First-principles data

- ScRh₄In₃ in No. 166, +2.25% shear, axes [11̄00] and [0001]: HSEsol (remark: doubtful: the average over energy may be far from the value at the Fermi level itself, and can even change the other way) density of states within about 0.2 eV of the Fermi energy 0.285 states/eV per atom
- Ta4Re in I4/m: AM05 density of states within about 0.2 eV of the Fermi energy 0.798 states/eV per atom
- MgPt₄PdSb in No. 123: PBEsol density of states within about 0.2 eV of the Fermi energy 0.374 states/eV per atom
- Ir₅NiCu₄ in No. 156: PBEsol density of states within about 0.2 eV of the Fermi energy 1.095 states/eV per atom
- LaCoGe in No. 129, -2.25% equibiaxial strain in (001), other strain components zero: HSE06 density of states within about 0.2 eV of the Fermi energy 0.422 states/eV per atom, spin polarization ratio near the Fermi energy 2.25 %, maximum site-projected spin moment 0.855 Bohr magnetons
- RhPt₇ in No. 225, in the unit cell of RhLi₇: GAM density of states within about 0.2 eV of the Fermi energy 2.350 states/eV per atom
- Mn₆NiBi₂ in No. 189, (101̄0) plane strained biaxially by -3%: PBEsol density of states within about 0.2 eV of the Fermi energy 0.631 states/eV per atom, maximum site-projected spin moment 3.298 Bohr magnetons, ΔE vs. the undeformed cell 8.848 meV per atom, mean in-plane stress (negative in compression) -3.052 GPa
- La₂PdCu in No. 123: PBEsol density of states within about 0.2 eV of the Fermi energy 1.027 states/eV per atom, average vF 3.910 10⁵ m/s, G_Hill 14.50 GPa, Young's modulus E in the Hill approximation 40.52 GPa, C11 88.34 GPa, C12 57.59 GPa